DFT results

formula, symmetry, theory, surface energy [J/m2]
trigonal Al₅ZnPd₅(11-20) slab, P3m1, DFT-r2SCAN, 1.38
tetragonal PbCs(101) slab, I4₁/acd, r2SCAN+rVV10, 0.30